{"compound": "bimolecular gas-phase insertion step SiF2 + RhH(CO)4 → Rh(SiHF2)(CO)4", "method": "transition-state theory with Eckart tunneling on r²SCAN-D4//ωB97X-D3(BJ)", "remark": "the same calculation in ωB97M-V missed its lab check on rates; may be far slower at low pressure", "log10 k at 100 °C (high-pressure limit, k in cm³ molecule⁻¹ s⁻¹)": -22.4, "log10 k at 200 °C (high-pressure limit, k in cm³ molecule⁻¹ s⁻¹)": -20.8, "log10 k at 300 °C (high-pressure limit, k in cm³ molecule⁻¹ s⁻¹)": -19.7, "log10 k at 400 °C (high-pressure limit, k in cm³ molecule⁻¹ s⁻¹)": -18.9}
{"compound": "the gas-phase protolysis Hf(N(CH3)2)4 + (CH3)3CNH2 → Hf((CH3)3CNH)(N(CH3)2)3 + HN(CH3)2", "method": "transition-state theory with Eckart tunneling on PBE0-D3(BJ)//ωB97X-D3(BJ)", "remark": "the same calculation in ωB97M-V missed its lab check on rates", "log10 k at 100 °C (high-pressure limit, k in cm³ molecule⁻¹ s⁻¹)": -16.8, "log10 k at 200 °C (high-pressure limit, k in cm³ molecule⁻¹ s⁻¹)": -16.6, "log10 k at 300 °C (high-pressure limit, k in cm³ molecule⁻¹ s⁻¹)": -16.5, "log10 k at 400 °C (high-pressure limit, k in cm³ molecule⁻¹ s⁻¹)": -16.3}
{"compound": "HfCl4 + (CH3)3CNH2 → Hf((CH3)3CNH)Cl3 + HCl (protonolysis, gas phase)", "method": "transition-state theory with Eckart tunneling on ωB97M-V//ωB97X-D3(BJ)", "remark": "this method missed its lab check on rates", "log10 k at 100 °C (high-pressure limit, k in cm³ molecule⁻¹ s⁻¹)": -22.2, "log10 k at 200 °C (high-pressure limit, k in cm³ molecule⁻¹ s⁻¹)": -20.6, "log10 k at 300 °C (high-pressure limit, k in cm³ molecule⁻¹ s⁻¹)": -19.5, "log10 k at 400 °C (high-pressure limit, k in cm³ molecule⁻¹ s⁻¹)": -18.8}
{"compound": "WBr2F3 + HF → WBrF4 + HBr (gas-phase protonolysis)", "method": "transition-state theory with Eckart tunneling on PW6B95-D3(BJ)//ωB97X-D3(BJ)", "remark": "the same calculation in ωB97M-V missed its lab check on rates; overstated, as the saddle lies below the reactants; strong spin-orbit coupling is left out", "log10 k at 100 °C (high-pressure limit, k in cm³ molecule⁻¹ s⁻¹)": -12.5, "log10 k at 200 °C (high-pressure limit, k in cm³ molecule⁻¹ s⁻¹)": -12.8, "log10 k at 300 °C (high-pressure limit, k in cm³ molecule⁻¹ s⁻¹)": -12.9, "log10 k at 400 °C (high-pressure limit, k in cm³ molecule⁻¹ s⁻¹)": -12.9}